First-principles data

## CaIrSn3 in I4mm
HSE06 results
DOS near EF (about ±0.2 eV): 0.306 states/eV per atom

## Ga3AlN2As2 in Cm
LDA results
V/N: 16 Å3/atom

## Ni2AuGa in Fm-3m, No. 225
AM05 results
DOS near EF (about ±0.2 eV): 0.568 states/eV per atom
mean carrier speed at the Fermi energy: 5.518 10⁵ m/s

## Au2Te2Se in C2/m, No. 12
SCAN+rVV10 results
DOS near EF (about ±0.2 eV): 0.447 states/eV per atom

## TiNb2Al9 in Fmmm, No. 69, at 10 GPa
r2SCAN+SOC results
DOS near EF (about ±0.4 eV): 0.254 states/eV per atom

## Ga4AlP4Sb in Imm2, No. 44
TASK results
remark: doubtful
electron effective mass: 0.30 mₑ

## Ag2CdTiTe4 in I-42m, No. 121
TM results
V/N: 32 Å3/atom

## CaNb2Ir2 in I4/mmm, No. 139
HSE06 results
C33: 227.8 GPa
C44: 49.81 GPa
Poisson's ratio (Hill): 0.339
longitudinal wave speed cL in a polycrystal: 4.931 km/s
speed of sound (shear waves, polycrystal): 2.432 km/s
Debye temperature (elastic): 297.6 K

## NbAsP in P4/nmm, No. 129
HSE06 results
calculated E_gap: 0.0 eV

## Rb2SrMgBi2 in P-4m2, No. 115
MACE-MPA-0 (machine-learned potential) results
compression modulus: 16 GPa

## MgAgCl3 in P-31m, +1.2% biaxial strain in the (11-20) plane
TASK results
calculated E_gap: 4.8 eV

## W2CuRuIr2Rh2 in C222
MACE-MPA-0 (machine-learned potential) results
formation enthalpy: -0.2 eV per atom

## Mg3Hf2TiIr3Ga3 in Imm2
PBEsol results
speed of sound (shear waves, polycrystal): 2.236 km/s
Debye temperature (elastic): 299.2 K

## Sc2CuGa3 in P3m1, on the lattice of Sc2AuGa3
PBEsol results
ρab (phonon-limited, 300 K): 18.30 μΩ cm
phonon-limited resistivity along the c axis at 300 K: 52.76 μΩ cm
electron-phonon interaction constant lambda: 0.124
electronic MFP λe (T = 300 K): 15.57 nm

## Hf3SeS4Te in P1
rVV10 results
electron effective mass: 0.53 mₑ

## Li3PO4 in P-3m1, No. 164
r2SCAN+D3(BJ) results
remark: doubtful
hole effective mass (harmonic mean over directions): 3.242 mₑ

## NiZnAs in P4/nmm, No. 129
PBEsol results
DOS near EF (about ±0.2 eV): 0.438 states/eV per atom
GH: 47.90 GPa
modulus of elasticity (Hill average): 126.7 GPa
C11: 180.9 GPa
C12: 71.69 GPa
C13: 84.85 GPa

## YAl3N4 in R3m, No. 160
r2SCAN+D3(BJ) results
calculated E_gap: 3.1 eV

## IrGe in P4/nmm, No. 129
LDA results
DOS near EF (about ±0.2 eV): 0.757 states/eV per atom
mean carrier speed at the Fermi energy: 4.347 10⁵ m/s

## Ca4Au2SbP in P2/m, No. 10
PET-OMat-S (machine-learned potential) results
lowest optical phonon frequency at Γ (imaginary shown as negative): 37.21 cm^-1

## BaAu2InSn in I-4m2
LDA results
DOS near EF (about ±0.2 eV): 0.487 states/eV per atom

## FeMo2Mn in F-43m, No. 216
PBEsol results
lowest optical phonon frequency at Γ (imaginary shown as negative): 194.6 cm^-1

## NaCd2InSe2S2 in Fmm2, No. 42
LDA results
formation enthalpy: -0.7 eV per atom

## TiAg2 in P6/mmm, No. 191
r2SCAN+SOC results
DOS near EF (about ±0.2 eV): 0.796 states/eV per atom